r²SCAN shifted to the HSE06 gap run on Cs3InGa8 intermetallic in I-4m2 finished: n_⊥c (λ = 589 nm) = 3.77, index of refraction for c-polarized light (589 nm) = 5.77